Formula, Space group, Case, Functional, Result
tetragonal Si₂CGe, P4̄m2, -, DFT (PBEsol), unit cell dimension a 3.485 Å; unit-cell parameter c 9.952 Å; theoretical density 3.868 g/cm³; avg. NN distance rNN 2.108 Å
monoclinic GeSiO₄, P2₁, -, DFT (PBE), unit cell dimension a 5.074 Å; lattice constant b 5.112 Å; unit-cell parameter c 7.141 Å; theoretical density 2.953 g/cm³; avg. NN distance rNN 1.673 Å; angle β between the conventional lattice vectors a and c 90.28 deg
monoclinic Pt₂Pd₃RuSi₃, Pm, -0.75% uniaxial strain along [100], r2SCAN meta-GGA, unit cell dimension a 6.100 Å; lattice constant b 3.696 Å; unit-cell parameter c 6.205 Å; theoretical density 11.42 g/cm³; avg. NN distance rNN 2.410 Å; shortest center-to-vertex distance in the Si coordination polyhedron 2.351 Å
rhombohedral CeB₃C₃, R3m, -, DFT (PBEsol), unit cell dimension a 6.022 Å; unit-cell parameter c 6.292 Å; theoretical density 5.258 g/cm³; avg. NN distance rNN 1.667 Å; shortest center-to-vertex distance in the B coordination polyhedron 1.525 Å; first-shell B bond distance (max.) 1.597 Å
rhombohedral CoNiSi₄, R3̄m, +0.75% uniaxial strain along [0001], DFT (PBEsol), unit cell dimension a 3.762 Å; unit-cell parameter c 18.64 Å; theoretical density 5.012 g/cm³; avg. NN distance rNN 2.296 Å; shortest center-to-vertex distance in the Ni coordination polyhedron 2.322 Å; first-shell Ni bond distance (max.) 2.358 Å
W₂SSe₃, -, free-standing 2D crystal, r2SCAN meta-GGA, unit cell dimension a 3.282 Å; lattice constant b 5.681 Å; avg. NN distance rNN 2.472 Å; out-of-plane distance between the outermost atoms 3.378 Å; shortest center-to-vertex distance in the Se coordination polyhedron 2.529 Å; first-shell Se bond distance (max.) 2.545 Å
tetragonal SrPbTi₂S₆, P4/mmm, at 2 GPa, DFT (PBEsol), unit cell dimension a 4.673 Å; unit-cell parameter c 9.359 Å; theoretical density 4.737 g/cm³; avg. NN distance rNN 2.530 Å; shortest center-to-vertex distance in the Pb coordination polyhedron 3.294 Å; first-shell Pb bond distance (max.) 3.304 Å
trigonal AuBSe₂, P3m1, -1.5% biaxial strain in the (0001) plane, PBE+D3(BJ), unit cell dimension a 3.015 Å; unit-cell parameter c 9.415 Å; theoretical density 8.192 g/cm³; avg. NN distance rNN 2.246 Å; shortest center-to-vertex distance in the B coordination polyhedron 1.981 Å; first-shell B bond distance (max.) 2.007 Å
In6Ga2Te7S, Amm2, +2% uniaxial strain along [100], r2SCAN meta-GGA, unit cell dimension a 7.059 Å; lattice constant b 11.96 Å; unit-cell parameter c 11.98 Å; theoretical density 5.760 g/cm³; avg. NN distance rNN 2.857 Å; shortest center-to-vertex distance in the S coordination polyhedron 2.503 Å
orthorhombic ZrVSiGe, Pmm2, -, DFT (PBEsol), unit cell dimension a 3.495 Å; lattice constant b 3.928 Å; unit-cell parameter c 4.647 Å; theoretical density 6.322 g/cm³; avg. NN distance rNN 2.646 Å; shortest center-to-vertex distance in the Ge coordination polyhedron 2.642 Å
MoCoCu2, Amm2, +3% uniaxial strain along [100], DFT (PBE), unit cell dimension a 4.423 Å; lattice constant b 5.117 Å; unit-cell parameter c 9.064 Å; theoretical density 9.131 g/cm³; avg. NN distance rNN 2.528 Å; shortest center-to-vertex distance in the Co coordination polyhedron 2.559 Å
HfZrO4, P-4m2, +1.2% uniaxial strain along [001], DFT (PBEsol), unit cell dimension a 3.565 Å; unit-cell parameter c 5.216 Å; theoretical density 8.361 g/cm³; avg. NN distance rNN 2.062 Å; shortest center-to-vertex distance in the O coordination polyhedron 2.057 Å; first-shell O bond distance (max.) 2.068 Å